{"compound": "SnPbLa2O6", "space_group": "#146", "system": "P atom occupying an O lattice site (P_O) (3-fold site), substituted fraction x = 1/24", "method": "r2SCAN", "remark": "doubtful", "substitutional energy [eV]": 4.9}
{"compound": "(100)-oriented Sn2HfGeO8 surface", "space_group": "#65", "system": "9.9 Å thick film", "method": "HSE06", "surface energy γ [J/m^2]": 1.2}
{"compound": "ZrTiI4", "system": "neutral Zr vacancy in a sheet, 36-atom cell", "method": "HISS", "EA [eV]": 3.7}
{"compound": "In3Au5", "space_group": "#63", "system": "neutral vacancy on the In sublattice (V_In) (9-fold site), Au-rich limit, 32-atom supercell", "method": "vdW-DF-cx", "remark": "doubtful: it includes the strain energy of another functional's geometry", "E_form [eV]": 1.6}